InTiF4 [P-43m] by DFT-PBEsol -> unit-cell edge length a 5.091 Å
ordered InP0.5Sb0.5 [R3m], tin on the indium site (Sn_In) (next to 1 P and 3 Sb), 7.14% Sn doping by DFT-PBEsol -> unit-cell edge length a 4.407 Å, c-axis length 21.50 Å, doped-site bond distance d_avg, averaged over the 4 nearest neighbours 2.726 Å, volume change per atom 0.906 %
In3GaSbBi3 [Pmm2], tin on the indium site (Sn_In) (site 2 of 3), 8.33% Sn doping by rev-vdW-DF2 -> unit-cell edge length a 4.903 Å, unit cell dimension b 4.865 Å, c-axis length 9.759 Å, doped-site bond distance d_avg, averaged over the 12 nearest neighbours 3.517 Å, volume change per atom 0.503 %
NbW2MoS8 [Cm] by r²SCAN+D3(BJ) -> unit-cell edge length a 25.07 Å, unit cell dimension b 3.212 Å, c-axis length 5.569 Å, conventional unit-cell parameter β 102.8 °